Computed values

Crystal  Symmetry  experiment  Method  Formation energy from the elements [eV atom⁻¹]
CsAu2F7  Cc  -  LDA  -1.59
HfMoP  I4/mmm  -  r²SCAN  -0.82
In2Al2Sb2O7  P-3m1  -  HSE06  -1.79
barium nickel germanide (BaNi2Ge2)  Pnma, #62  -  r²SCAN  -0.53
cesium radium tin telluride (Cs2Ra2SnTe)  P2_1/m, #11  -  r²SCAN  -0.89
barium aluminum telluride (BaAl2Te4)  P4/nbm, #125  -  r²SCAN+rVV10  -1.06
HgPb2 intermetallic  I4/mmm, #139  HgPb2 (phase not stated): formation enthalpy 0.05 kcal/mol  r²SCAN  0.02
strontium tin selenide (SrSnSe2)  Pm, #6  -  r²SCAN+rVV10  -1.42